Simulation summary

Task: estimate the rev-vdW-DF2 on r2SCAN+rVV10 geometries result for one HF molecule in H12Si108 model of a-Si:H with 10% H (at the bottleneck of one cell, ring of 7 Si atoms, centered 1.93 Å from the nearest atom of the unperturbed glass, shortest H–Si distance 1.87 Å) (remark: not checked against measurements; a learned potential made the glass; for the intact gas, which may also react with the glass).
Answer: bottleneck energy of the easiest permeation path through the glass, relative to the permeant in vacuum 2.36 eV and Ea for diffusion (highest transition state on the easiest route through the glass vs. the most stable site) 2.75 eV

Task: estimate the r2SCAN on r2SCAN+rVV10 geometries result for one He atom in compacted amorphous SiO2 (remark: not checked against measurements; the glass is a bond-switching model).
Answer: permeation energy barrier ΔE_perm (top of the easiest pathway through the glass, with the free gas as zero), median value for 5 cells 0.54 eV and overall diffusion barrier along the optimal minimum-energy path (MEP) through the glass, referenced to the lowest-energy site (5-cell median) 0.52 eV

Q: What does rev-vdW-DF2 on r2SCAN+rVV10 geometries give for one H2O molecule in a-SiCN:H (39 at.% H, Si36N22C28H54) (single-cell bottleneck, center-to-nearest-atom distance 1.24 Å in the pristine glass, closest approach 1.76 Å between H and N) (remark: not checked against measurements; the glass is a bond-switching model; for the intact gas, which may also react with the glass)?
A: The bottleneck energy of the easiest permeation path through the glass, relative to the permeant in vacuum is 0.87 eV and the Ea for diffusion (highest transition state on the easiest route through the glass vs. the most stable site) is 1.57 eV.

Q: What does r2SCAN on r2SCAN+rVV10 geometries give for one NO molecule in Si4O5N2 glass (at the diffusion bottleneck of one model cell, within a ring of 8 silicon, 3 nitrogen and 5 oxygen atoms, centred 1.97 Å from the nearest atom of the undistorted glass, with a closest contact of 2.41 Å between O and O) (remark: not checked against measurements; a learned potential made the glass; the search can miss sites where the gas takes an electron or reacts)?
A: The bottleneck energy of the easiest permeation path through the glass, relative to the permeant in vacuum is 1.01 eV.

Q: What does r2SCAN+rVV10 give for one triplet O2 molecule in a-C:H network whose H atomic fraction is 36% (represented by C96H54) (bottleneck site of one cell, centred 1.43 Å from the nearest atom of the original gas-free glass, encircled by 26 C ring atoms, nearest contact oxygen to hydrogen at 1.70 Å) (remark: not checked against measurements; the glass is a bond-switching model; the search can miss sites where the gas takes an electron or reacts)?
A: The bottleneck energy of the easiest permeation path through the glass, relative to the permeant in vacuum is 1.64 eV and the ZPVE contribution to the permeation energy barrier is 0.05 eV.

Task: estimate the rev-vdW-DF2 on r2SCAN+rVV10 geometries result for one HF molecule in a-SiCN:H (21 at.% H, Si46N32C26H28) (one simulation cell's bottleneck, Si9C4N5 ring, centered 1.35 Å from the closest atom of the pristine glass, closest contact H···H = 1.80 Å) (remark: not checked against measurements; the glass is a bond-switching model; for the intact gas, which may also react with the glass).
Answer: bottleneck energy of the easiest permeation path through the glass, relative to the permeant in vacuum 1.02 eV and Ea for diffusion (highest transition state on the easiest route through the glass vs. the most stable site) 1.74 eV

Task: estimate the rev-vdW-DF2 on r2SCAN+rVV10 geometries result for one N2 molecule in borophosphosilicate glass (Si28B6P4O75, B:P:Si = 3:2:14) (bottleneck in one amorphous cell, ringed by 9 Si, 2 B and 11 O atoms, centred 1.99 Å from the closest atom of the unperturbed matrix, shortest contact d(N–B) = 2.56 Å) (remark: not checked against measurements; the glass is a bond-switching model).
Answer: bottleneck energy of the easiest permeation path through the glass, relative to the permeant in vacuum 1.14 eV and Ea for diffusion (highest transition state on the easiest route through the glass vs. the most stable site) 1.32 eV

Q: What does r2SCAN on r2SCAN+rVV10 geometries give for one He atom in AlN glass (remark: not checked against measurements; a learned potential made the glass; in some cells counted from a lower form of the glass)?
A: The permeation energy barrier ΔE_perm (top of the easiest pathway through the glass, with the free gas as zero), median value for 5 cells is 2.49 eV and the overall diffusion barrier along the optimal minimum-energy path (MEP) through the glass, referenced to the lowest-energy site (5-cell median) is 1.84 eV.

Task: estimate the rev-vdW-DF2 on r2SCAN+rVV10 geometries result for one NH3 molecule in amorphous SiBCN with 8% H (modelled as Si28B24N54C8H10) (at one cell's bottleneck, in a ring of 6 Si, 3 B, 2 C and 7 N atoms, centred 1.44 Å from the nearest atom of the undisturbed glass, closest contact N to H 1.99 Å) (remark: not checked against measurements; the glass is a bond-switching model; for the intact gas, which may also react with the glass).
Answer: bottleneck energy of the easiest permeation path through the glass, relative to the permeant in vacuum 0.71 eV

Task: estimate the r2SCAN on r2SCAN+rVV10 geometries result for one NO molecule in amorphous carbon-doped silicon oxide (SiCOH) with a methyl/Si molar ratio of two thirds (represented by Si27C18O45H54) (single-cell bottleneck, center-to-nearest-atom distance 1.58 Å in the pristine glass, closest approach 2.47 Å between O and H) (remark: not checked against measurements; the glass is a bond-switching model; the search can miss sites where the gas takes an electron or reacts).
Answer: bottleneck energy of the easiest permeation path through the glass, relative to the permeant in vacuum 0.27 eV and Ea for diffusion (highest transition state on the easiest route through the glass vs. the most stable site) 0.39 eV

Q: What does rev-vdW-DF2 on r2SCAN+rVV10 geometries give for one triplet O2 molecule in Si32P4O74 model of phosphosilicate glass with one phosphorus atom per eight silicon atoms (remark: not checked against measurements; the glass is a bond-switching model; the search can miss sites where the gas takes an electron or reacts)?
A: The permeation energy barrier ΔE_perm (top of the easiest pathway through the glass, with the free gas as zero), median value for 5 cells is 0.76 eV and the overall diffusion barrier along the optimal minimum-energy path (MEP) through the glass, referenced to the lowest-energy site (5-cell median) is 0.99 eV.

Task: estimate the rev-vdW-DF2 on r2SCAN+rVV10 geometries result for one He atom in HfO2 glass (single-cell bottleneck in a ring containing 3 hafnium and 3 oxygen atoms, center-to-nearest-atom distance 1.62 Å in the pristine glass, closest approach 1.94 Å between He and O) (remark: not checked against measurements; a learned potential made the glass).
Answer: bottleneck energy of the easiest permeation path through the glass, relative to the permeant in vacuum 2.25 eV and Ea for diffusion (highest transition state on the easiest route through the glass vs. the most stable site) 1.57 eV

Task: estimate the PBE0-D3(BJ) on r2SCAN+rVV10 geometries result for one HCl molecule in amorphous SiO2 with one OH group per six Si atoms (Si36O75H6 model) (single-cell bottleneck in a ring containing 7 silicon and 7 oxygen atoms, center-to-nearest-atom distance 2 Å in the pristine glass, closest approach 1.82 Å between H and O) (remark: not checked against measurements; the glass is a bond-switching model; a lower path may be missing).
Answer: bottleneck energy of the easiest permeation path through the glass, relative to the permeant in vacuum 1.50 eV and Ea for diffusion (highest transition state on the easiest route through the glass vs. the most stable site) 1.97 eV

Task: estimate the rev-vdW-DF2 on r2SCAN+rVV10 geometries result for one CO2 molecule in hydrogenated amorphous silicon carbide (SiC:H) with 42% H (modelled as Si40C44H60) (at one cell's bottleneck, centred 1.48 Å from the nearest atom of the undisturbed glass, closest contact C to H 2.00 Å) (remark: not checked against measurements; the glass is a bond-switching model; for the intact gas, which may also react with the glass).
Answer: bottleneck energy of the easiest permeation path through the glass, relative to the permeant in vacuum 1.03 eV and Ea for diffusion (highest transition state on the easiest route through the glass vs. the most stable site) 1.31 eV

Q: What does r2SCAN on r2SCAN+rVV10 geometries give for one triplet O2 molecule in fluorinated silicate glass (SiOF) containing 7 at.% F (Si36F8O68 cell) (at the limiting constriction of one model cell, a ring with 9 Si and 9 O, centered 1.72 Å from the closest atom of the gas-free glass, tightest contact O–F at 2.45 Å) (remark: not checked against measurements; the glass is a bond-switching model; the search can miss sites where the gas takes an electron or reacts)?
A: The bottleneck energy of the easiest permeation path through the glass, relative to the permeant in vacuum is 0.92 eV and the Ea for diffusion (highest transition state on the easiest route through the glass vs. the most stable site) is 1.02 eV.

Q: What does r2SCAN on r2SCAN+rVV10 geometries give for one Kr atom in organosilicate glass (SiCOH) with one methyl group to three Si (modelled as Si30C10O55H30) (at one cell's bottleneck, in a ring of 12 Si and 12 O atoms, centred 1.58 Å from the nearest atom of the undisturbed glass, closest contact Kr to H 2.65 Å) (remark: not checked against measurements; the glass is a bond-switching model)?
A: The bottleneck energy of the easiest permeation path through the glass, relative to the permeant in vacuum is 0.90 eV and the Ea for diffusion (highest transition state on the easiest route through the glass vs. the most stable site) is 1.00 eV.